Relaxed structures from a DFT study of these cases:
- an O vacancy with added 2 H near the interface of HfO2/SiO2 on Si0.75Ge0.25(001) strained to Si
- an O vacancy near the interface of HfO2/SiO2 on Si0.75Ge0.25(001) strained to Si

They can include metastable forms and reference structures, such as a clean host or a free molecule. Learned potentials proposed many of the starting structures, and made any amorphous part.

A periodic cell (Ge22H6Hf33O129Si100, charge +2), relaxed in r2SCAN:
290
Lattice="10.8885 0 0 0 10.8885 0 1.0626 -0.3853 38.1647" pbc="T T T"
O 2.844 2.746 0.094
Si 4.048 3.846 0.224
O 8.312 8.118 0.153
Si 9.476 9.254 0.211
Si 1.59 1.734 0.319
Si 1.997 7.039 0.291
Si 4.07 9.372 0.283
Si 7.205 6.961 0.405
Si 7.503 1.787 0.481
Si 9.143 3.555 0.488
Ge 2.821 0.038 1.54
Si 0.244 8.116 1.504
Si 8.511 0.035 1.637
Si 5.676 2.753 1.609
Si 3.067 5.486 1.639
Ge 5.585 8.157 1.633
Ge 8.299 5.367 1.739
Ge 0.063 2.729 1.766
Si 4.292 1.351 2.935
Ge 1.555 4.186 2.993
Si 9.808 6.765 2.963
Si 1.519 9.498 2.972
Ge 7.017 9.591 2.966
Si 6.914 4.065 3.138
Si 4.333 6.781 3.111
Si 9.764 1.269 3.178
Ge 8.398 8.135 4.344
Si 5.61 0.014 4.371
Ge 2.928 2.71 4.354
Si 8.344 2.686 4.43
Si 0.2 5.477 4.433
Si 2.91 8.172 4.37
Si 5.646 5.445 4.517
Si 0.255 10.814 4.474
Si 1.589 1.339 5.803
Si 6.973 1.335 5.753
Si 4.253 4.075 5.786
Si 9.736 4.065 5.779
Si 1.565 6.82 5.754
Si 7.041 6.803 5.821
Si 4.287 9.517 5.766
Si 9.735 9.488 5.778
Ge 8.351 -0.028 7.142
Ge 5.605 2.681 7.142
Si 2.969 0.009 7.163
Si 0.208 2.7 7.161
Ge 2.9 5.448 7.166
Si 8.408 5.441 7.165
Ge 11.061 8.106 7.169
Si 5.656 8.163 7.166
Si 9.736 1.337 8.529
Ge 6.999 4.083 8.529
Si 4.316 6.784 8.544
Ge 1.565 9.53 8.528
Si 4.295 1.332 8.59
Si 1.542 4.068 8.557
Si 9.723 6.751 8.604
Si 7.006 9.499 8.568
Si 5.692 -0.007 9.947
Si 11.043 -0.037 9.905
Si 2.945 2.747 9.904
Ge 8.354 2.671 9.949
Si 5.63 5.421 9.937
Ge 2.948 8.136 9.946
Si 8.365 8.143 9.942
Si 11.084 5.394 9.969
Si 1.541 1.357 11.143
Si 9.692 4.056 11.322
Si 1.558 6.763 11.326
Si 6.993 6.775 11.274
Si 4.335 9.539 11.281
Si 9.706 9.504 11.345
Si 7.011 1.316 11.405
Si 4.315 4.059 11.35
Ge 2.946 0.091 12.54
Ge 11.042 2.576 12.59
Si 2.948 5.448 12.682
Ge 8.312 5.427 12.72
Ge 5.648 8.133 12.692
Si 11.101 8.146 12.686
Si 8.379 -0.046 12.791
Si 5.665 2.692 12.777
Ge 1.563 3.988 13.905
Si 1.633 9.558 13.912
Si 4.284 1.315 14.11
Si 4.26 6.788 14.127
Si 9.792 6.779 14.087
Si 9.8 1.217 14.163
Si 7.002 4.024 14.198
Ge 7.001 9.506 14.244
Si 3.372 8.709 15.189
Si 2.642 2.46 15.304
Si 10.943 5.139 15.262
Si 8.732 2.898 15.384
Si 8.165 7.788 15.429
Si 5.088 10.388 15.387
Si 0.603 0.068 15.482
Si 5.828 5.677 15.455
O 9.828 4.054 15.84
O 1.613 1.308 15.878
O 7.041 6.715 15.872
H 0.831 5.774 16.347
O 3.047 3.327 16.613
O 8.175 2.159 16.728
O 2.49 8.641 16.833
H 5.31 10.706 16.829
O 5.083 5.457 16.888
O 8.65 8.146 17.219
H 2.954 8.154 17.533
Si 1.129 9.643 17.495
H 7.908 8.584 17.672
O 6.432 3.569 18.012
O 10.061 5.999 18.125
O 11.066 8.463 18.096
Si 7.82 2.749 18.201
Si 2.571 3.439 18.16
O 1.037 4.027 18.238
Si 5.298 4.689 18.298
Si 9.785 7.542 18.42
O 9.175 3.564 18.64
O 1.882 10.385 18.707
O 2.671 1.977 18.804
O 3.795 4.304 18.808
Si 10.476 4.541 18.826
O 7.403 1.552 19.173
O 5.973 5.616 19.434
Si 2.025 0.817 19.704
O 9.008 7.83 19.794
O 11.402 1.297 20.037
O 6.648 10.064 20.131
Si 7.499 0.549 20.437
O 10.693 4.837 20.373
O 9.103 0.271 20.566
O 2.876 0.531 21.024
Si 6.402 5.239 20.969
Si 10.345 1.057 21.225
O 7.836 4.555 21.207
Si 9.194 8.058 21.431
Hf 5.964 8.844 21.547
O 5.281 4.216 21.57
O 6.431 6.72 21.645
O 10.408 8.988 21.692
O 7.056 1.188 21.833
O 3.205 5.761 21.801
O 4.109 8.21 21.812
O 10.002 2.457 22.03
Hf 9.706 4.495 22.016
O 9.31 6.626 22.222
O 7.874 8.65 22.242
O 2.886 3.13 22.291
Si 3.88 4.389 22.332
O 1.537 7.721 22.294
O 10.989 0.304 22.501
Si 3.011 7.218 22.473
O 5.298 10.329 22.768
Hf 3.171 1.042 22.951
O 11.295 4.828 23.292
Hf 0.697 9.255 23.29
O 2.585 9.961 23.446
Hf 7.588 6.693 23.511
Hf 6.57 0.866 23.741
O 4.901 1.987 23.771
O 1.594 1.819 23.866
O 6.472 5.06 23.945
O 3.828 4.637 23.983
Hf 10.431 1.553 24.142
O 8.862 4.896 24.085
O 3.374 7.276 24.148
O 5.869 7.689 24.128
O 8.403 2.004 24.158
Hf 1.849 3.84 24.329
Hf 4.412 9.257 24.369
O 11.47 7.846 24.811
Hf 10.435 6.05 24.902
O 8.749 7.487 24.946
O 10.647 10.617 24.898
Hf 5.032 5.961 25.109
O 6.226 10.167 25.07
O 3.715 0.341 25.227
Hf 7.491 3.636 25.157
O 11.007 3.094 25.407
O 1.391 5.498 25.609
O 6.584 1.697 25.72
Hf 4.544 2.224 25.916
O 2.716 3.026 26.044
O 5.581 4.044 26.041
Hf 2.151 7.331 26.18
O 3.716 8.783 26.233
O 6.7 6.297 26.436
O 3.76 6.045 26.638
O 8.601 9.79 26.686
O 9.801 6.012 26.765
Hf 6.814 -0.238 26.953
O 1.456 0.794 27.007
O 7.995 3.779 27.041
Hf 8.3 7.609 26.951
O 1.276 9.133 27.034
Hf 10.517 10.439 26.962
Hf 3.005 10.489 27.108
O 9.921 1.475 27.178
Hf 0.933 2.731 27.325
O 4.698 0.886 27.515
O 6.508 8.81 27.718
Hf 6.506 4.934 28.021
O 1.943 6.911 28.222
O 9.964 7.956 28.188
O 7.274 1.146 28.357
O 10.387 3.932 28.353
Hf 8.875 2.515 28.538
O 4.912 3.652 28.542
O 2.248 3.791 28.468
Hf 3.373 5.476 28.64
O 8.011 6.192 28.68
Hf 9.945 5.865 28.922
O 5.221 6.382 28.983
O 2.752 9.738 29.048
O 10.614 10.347 29.03
Hf 0.822 8.521 29.15
Hf 5.603 1.9 29.361
O 0.916 1.879 29.492
O 7.294 3.494 29.546
Hf 5.769 8.317 29.553
O 5.42 10.476 29.797
O 3.735 1.515 30.044
O 11.07 6.937 30.271
O 9.273 1.899 30.424
Hf 2.352 2.969 30.357
O 2.922 5.107 30.524
O 7.38 8.18 30.533
Hf 10.894 0.499 30.748
Hf 3.632 10.37 30.687
O 9.528 4.684 30.886
O 4.406 8.469 31.043
O 0.881 9.367 31.052
O 5.841 2.527 31.384
Hf 7.92 3.256 31.552
O 1.941 0.865 31.746
O 1.045 3.702 31.792
Si 10.566 4.513 32.106
Si 7.701 8.403 32.103
O 3.487 3.378 32.228
O 7.066 4.938 32.227
Hf 11.151 7.873 32.314
O 9.868 0.109 32.429
O 2.385 7.216 32.411
O 9.161 7.844 32.375
O 7.451 9.957 32.447
Hf 2.506 5.189 32.61
Si 4.823 2.605 32.665
O 7.786 1.711 32.775
O 11.224 5.817 32.781
O 3.202 9.838 32.845
O 6.487 7.597 32.923
O 4.258 1.112 33.014
Si 8.39 0.251 33.066
Si 2.74 0.478 33.136
O 4.712 5.944 33.091
Hf 4.043 7.951 33.124
O 9.743 3.585 33.197
Si 6.362 5.941 33.246
O 5.43 3.316 34.002
O 11.19 8.718 34.104
O 1.918 0.779 34.454
O 2.426 5.179 34.569
O 8.245 0.056 34.688
O 7.169 5.832 34.661
Si 9.965 3.425 34.862
O 3.402 7.592 34.977
O 11.493 2.878 35.205
O 8.777 2.495 35.406
O 9.627 4.902 35.409
O 9.247 7.458 35.408
O 3.476 2.535 35.482
Si 5.103 2.788 35.526
Si 10.747 8.122 35.529
Si 1.943 1.958 35.577
Si 8.478 6.046 35.611
Si 2.426 6.426 35.596
Si 7.793 1.228 35.702
O 6.181 1.555 35.662
O 11.809 6.957 35.888
O 5.437 3.774 36.788
O 10.807 9.191 36.786
O 1.846 1.262 37.041
O 2.837 5.84 37.064
O 7.869 5.956 37.118
O 8.117 0.756 37.206
H 5.792 9.562 37.248
H 10.711 3.616 37.341
O 4.017 7.889 37.979

A periodic cell (Ge22H6Hf33O129Si100), relaxed in HSE06:
290
Lattice="10.8885 0 0 0 10.8885 0 1.0626 -0.3853 38.1647" pbc="T T T"
O 2.83 2.756 0.106
Si 4.034 3.85 0.242
O 8.298 8.135 0.154
Si 9.466 9.263 0.217
Si 1.584 1.739 0.342
Si 1.984 7.059 0.302
Si 4.048 9.39 0.295
Si 7.192 6.981 0.414
Si 7.481 1.796 0.508
Si 9.113 3.562 0.508
Si 0.228 8.13 1.514
Si 8.496 0.043 1.645
Ge 2.807 0.051 1.564
Si 5.656 2.765 1.629
Si 3.051 5.502 1.643
Ge 5.566 8.175 1.637
Ge 10.934 2.747 1.77
Ge 8.28 5.385 1.751
Si 4.273 1.37 2.955
Ge 1.533 4.209 2.999
Si 9.789 6.785 2.972
Si 1.494 9.515 2.986
Ge 6.996 9.61 2.976
Si 6.89 4.087 3.149
Si 4.313 6.799 3.117
Si 9.743 1.288 3.18
Si 5.589 0.034 4.382
Ge 2.902 2.732 4.362
Si 8.323 2.707 4.431
Si 0.177 5.499 4.44
Si 2.889 8.192 4.375
Ge 8.377 8.154 4.352
Si 5.623 5.468 4.523
Si 0.229 10.84 4.477
Si 1.556 1.364 5.809
Si 6.95 1.363 5.754
Si 4.227 4.102 5.787
Si 9.707 4.09 5.782
Si 1.542 6.846 5.756
Si 7.013 6.827 5.829
Si 4.259 9.542 5.773
Si 9.708 9.52 5.776
Ge 8.318 -0.004 7.143
Ge 5.582 2.713 7.138
Si 2.935 0.036 7.163
Si 11.065 2.728 7.164
Ge 2.873 5.471 7.167
Si 8.382 5.469 7.169
Ge 11.044 8.15 7.159
Si 5.627 8.188 7.171
Si 9.701 1.365 8.526
Ge 6.965 4.117 8.534
Si 4.285 6.811 8.546
Ge 1.542 9.559 8.543
Si 4.258 1.367 8.576
Si 1.509 4.096 8.557
Si 9.696 6.808 8.582
Si 6.966 9.533 8.574
Si 5.63 0.023 9.938
Si 11.003 -0.006 9.903
Ge 8.314 2.691 9.944
Si 2.919 2.777 9.901
Si 5.598 5.46 9.94
Si 11.064 5.467 9.933
Si 8.335 8.179 9.935
Ge 2.931 8.163 9.961
Si 1.527 1.371 11.127
Si 9.658 4.141 11.24
Si 1.529 6.8 11.341
Si 6.954 6.826 11.27
Si 9.667 9.539 11.345
Si 4.318 9.556 11.307
Si 6.938 1.341 11.39
Si 4.274 4.105 11.354
Ge 11.035 2.705 12.466
Ge 2.869 0.055 12.557
Si 2.953 5.521 12.709
Ge 8.286 5.462 12.678
Ge 5.67 8.192 12.735
Si 11.062 8.18 12.692
Si 8.287 -0.026 12.76
Si 5.598 2.718 12.775
Si 9.716 1.388 13.93
Ge 1.542 4.038 13.881
Si 1.552 9.572 13.991
Si 4.222 1.298 14.083
Si 9.704 6.829 14.051
Si 6.935 4.099 14.157
Si 4.227 6.913 14.166
Ge 7.023 9.518 14.342
Si 10.887 5.196 15.195
Si 11.244 0.236 15.257
Si 2.555 2.428 15.252
Si 8.677 2.969 15.284
Si 5.824 5.767 15.449
Si 3.259 8.739 15.379
Si 5.035 10.401 15.389
Si 8.248 7.821 15.62
O 1.459 1.338 15.792
O 9.777 4.101 15.761
O 7.046 6.758 15.898
H 0.766 5.803 16.302
H 10.606 10.52 16.454
O 8.191 2.175 16.631
O 3.031 3.239 16.574
H 5.279 -0.059 16.796
O 5.11 5.394 16.867
O 2.646 8.499 16.895
O 8.94 8.066 17.097
O 6.486 3.525 18.012
Si 7.88 2.708 18.126
Si 2.595 3.332 18.123
O 1.084 3.952 18.245
O 10.108 5.927 18.157
Si 5.323 4.618 18.259
Si 9.849 7.517 18.333
O 11.252 8.315 18.302
Si 1.948 8.675 18.351
O 9.231 3.491 18.607
O 2.684 1.861 18.757
O 3.841 4.168 18.77
Si 10.52 4.488 18.795
O 2.134 10.191 18.887
O 7.497 1.503 19.11
H 2.624 7.748 19.267
O 5.956 5.528 19.441
Si 2.124 0.696 19.703
O 9.073 7.759 19.766
O 0.594 1.14 20.038
O 6.668 10.083 20.128
Si 7.541 0.552 20.402
O 10.721 4.711 20.37
O 9.127 0.239 20.613
Si 6.391 5.172 20.96
O 2.974 0.587 21.066
Si 10.41 0.99 21.209
O 7.831 4.521 21.253
Si 9.228 7.977 21.367
Hf 6.019 8.797 21.453
O 5.288 4.154 21.605
O 6.388 6.652 21.647
O 7.075 1.216 21.789
O 3.269 5.76 21.836
O 10.392 8.929 21.765
O 10.069 2.393 22.031
Hf 9.725 4.442 21.983
O 4.176 8.232 22.048
O 9.334 6.562 22.209
O 7.878 8.549 22.177
O 1.583 7.706 22.311
O 2.864 3.151 22.356
Si 3.902 4.37 22.368
O 11.046 0.258 22.509
Si 3.042 7.19 22.537
O 5.442 10.255 22.741
Hf 3.158 1.037 22.972
O 11.288 4.796 23.308
Hf 0.717 9.228 23.297
Hf 7.597 6.626 23.469
O 2.611 9.952 23.458
Hf 6.597 0.852 23.683
O 4.916 1.946 23.745
O 1.59 1.817 23.887
O 3.856 4.607 24.02
O 6.486 5.01 23.988
Hf 10.45 1.538 24.108
O 8.421 1.991 24.15
O 8.869 4.861 24.098
O 3.37 7.212 24.209
O 5.903 7.607 24.199
Hf 1.857 3.828 24.34
Hf 4.468 9.19 24.285
O 11.475 7.822 24.822
Hf 10.438 6.026 24.889
O 8.74 7.43 24.934
O 10.65 10.611 24.901
O 6.234 10.158 25.057
O 3.726 0.341 25.224
Hf 7.516 3.609 25.176
Hf 5.062 5.922 25.153
O 11.015 3.063 25.422
O 1.39 5.482 25.616
O 6.598 1.678 25.691
Hf 4.559 2.193 25.879
O 2.73 3.001 26.052
O 5.603 4.01 26.094
Hf 2.172 7.313 26.172
O 3.725 8.775 26.184
O 6.71 6.269 26.494
O 3.77 6.026 26.67
O 8.623 9.759 26.681
O 9.797 5.991 26.763
Hf 6.842 -0.248 26.918
Hf 8.316 7.574 26.938
O 1.47 0.768 27.018
O 1.296 9.116 27.032
Hf 10.541 10.423 26.952
O 8.001 3.752 27.072
Hf 3.034 10.468 27.07
O 9.941 1.45 27.207
Hf 0.948 2.705 27.32
O 4.71 0.889 27.508
O 6.517 8.821 27.724
Hf 6.524 4.913 28.059
O 1.956 6.895 28.227
O 9.991 7.926 28.177
O 7.274 1.134 28.347
O 10.399 3.909 28.362
Hf 8.885 2.494 28.543
O 2.253 3.777 28.479
O 4.921 3.67 28.622
Hf 3.391 5.46 28.652
O 8.039 6.169 28.705
Hf 9.969 5.852 28.907
O 5.229 6.389 29.008
O 2.785 9.713 29.032
O 10.634 10.32 29.031
Hf 0.845 8.503 29.137
Hf 5.608 1.874 29.366
O 0.929 1.861 29.519
O 7.308 3.459 29.571
Hf 5.777 8.329 29.551
O 5.416 10.481 29.814
O 3.74 1.503 30.056
O 11.076 6.93 30.271
O 9.278 1.864 30.43
Hf 2.363 2.963 30.362
O 2.904 5.097 30.534
O 7.387 8.208 30.534
Hf 10.902 0.477 30.744
Hf 3.62 10.362 30.684
O 9.551 4.641 30.913
O 0.913 9.35 31.045
O 4.422 8.477 31.056
O 5.862 2.489 31.407
Hf 7.938 3.232 31.561
O 1.955 0.839 31.759
O 1.071 3.679 31.822
Si 10.591 4.487 32.128
Si 7.723 8.398 32.1
O 3.517 3.379 32.22
O 7.08 4.913 32.244
Hf 11.169 7.857 32.304
O 9.888 0.086 32.436
O 2.406 7.206 32.42
O 9.181 7.835 32.355
O 7.476 9.941 32.482
Hf 2.525 5.179 32.616
Si 4.836 2.591 32.674
O 7.824 1.695 32.792
O 11.25 5.803 32.774
O 6.516 7.58 32.914
O 3.222 9.833 32.86
O 4.258 1.112 33.038
Si 8.42 0.237 33.086
Si 2.75 0.466 33.149
O 4.739 5.945 33.099
Hf 4.064 7.945 33.124
O 9.779 3.576 33.234
Si 6.386 5.931 33.25
O 5.429 3.303 34.015
O 11.187 8.704 34.098
O 1.922 0.774 34.461
O 2.448 5.191 34.576
O 8.27 0.054 34.708
O 7.19 5.833 34.664
Si 9.985 3.418 34.894
O 3.427 7.597 34.978
O 11.51 2.87 35.238
O 8.797 2.484 35.422
O 9.629 4.892 35.435
O 9.266 7.445 35.409
O 3.486 2.514 35.495
Si 5.109 2.773 35.54
Si 10.759 8.121 35.53
Si 1.955 1.939 35.597
Si 8.488 6.044 35.627
Si 2.448 6.437 35.599
Si 7.807 1.225 35.717
O 6.196 1.55 35.658
O 11.831 6.968 35.879
O 5.436 3.754 36.801
O 10.808 9.184 36.787
O 1.86 1.24 37.052
O 2.843 5.862 37.07
O 7.865 5.974 37.121
O 8.108 0.768 37.225
H 5.76 9.582 37.254
H 10.661 3.609 37.35
O 3.989 7.917 37.989
